Simulation summary

gaseous Mo(NCMe)2⁻, anion of: bis(acetonitrile)molybdenum; ωB97M-V//ωB97X-D3(BJ) (remark: spin-contaminated); ground-state 2S + 1 value 4
amorphous 1:3:2 indium-gallium-zinc oxide, Zn atom (bonded to 4 O; 3.93 Å from the defect) at an O vacancy holding one H (charge +1; as H on metal; the missing O was bonded to 3 Ga and 1 Zn; nearest metals Ga at 1.8 Å, Ga at 2.2 Å, Ga at 2.3 Å, Zn at 2.3 Å and Ga at 2.9 Å); HSE06 on r²SCAN geometries (remark: such values missed their lab check; a learned potential made the glass); ⁶⁷Zn C_Q 24.5 MHz
amorphous solid PdAl, melt-quench model; GGA-PBEsol (remark: a learned potential made the glass); density of states at the Fermi energy N(EF) 0.30 states/(eV atom); energy above the P213 crystal 0.213 eV/atom
ZrO2 in the tetragonal P42/nmc phase with 6.25% silicon substitution on the cation sublattice, coherent with the (001) plane of the polar phase at +1% biaxial strain, in its own most stable orientation, one SQS supercell (Zr30Si2O64); LDA (remark: the same calculation in r2SCAN+rVV10 missed its lab check; the tetragonal cell is distorted, and is tetragonal only on average); energy relative to the monoclinic film -2.8 meV per formula unit
amorphous solid Mo65O35, melt-quench model; GGA-PBEsol (remark: a learned potential made the glass); shortest d(O–O) 2.29 Å; closest O···Mo contact 1.84 Å; shortest d(Mo–Mo) 2.28 Å
(11-24) symmetric tilt boundary about the [1-100] axis in hexagonal close-packed Ru; r²SCAN (remark: not checked against measurements); ideal work of separation 5.03 J/m²
gas-phase dissociative electron attachment e⁻ + InMe2(OH) → InMe(OH) + CH3⁻; ωB97M-V//ωB97X-D3(BJ) (remark: not checked against measurements); thermochemical threshold Eth(0 K) 2.62 eV
gas-phase abstraction Ru(PhEt)(chd) + H → Ru(cyclo[C(CH2CH2)CHCHCHCHCH])(chd) + H2, PhEt: ethylbenzene, chd: 1,3-cyclohexadiene; transition-state theory with Eckart tunneling on PW6B95-D3(BJ)//ωB97X-D3(BJ) (remark: not checked against measurements); log10(k∞/cm³ molecule⁻¹ s⁻¹) at 100 °C -15.0; log10(k∞/cm³ molecule⁻¹ s⁻¹) at 200 °C -14.2; log10(k∞/cm³ molecule⁻¹ s⁻¹) at 300 °C -13.6; log10(k∞/cm³ molecule⁻¹ s⁻¹) at 400 °C -13.1